Within r2SCAN with half a core hole, an O atom (neighbours Ga at 1.89 Å (which has 4 O), Ga at 2.00 Å (3 O), In at 2.16 Å (5 O); 2.86 Å from the defect) at an O vacancy (charge 0; the missing O was bonded to 1 Ga and 2 Zn; nearest metals Ga at 1.4 Å, Zn at 1.6 Å, Zn at 2.4 Å, Zn at 3.2 Å and In at 3.5 Å) in amorphous InGaZnO4 with a low mass density of 5.24 g cm⁻³ (1 eV smearing, energy calibration from the experimental ZnO peak position) (remark: not checked against measurements; a learned potential made the glass) is found to have a cross section at the 1st of 3 maxima in the O K-edge NEXAFS spectrum of 1.07 Mb, an O K-edge absorption cross section at the 2nd of 3 peaks of 0.96 Mb and an oxygen K-edge X-ray absorption cross section at peak 3 of 3 of 0.91 Mb.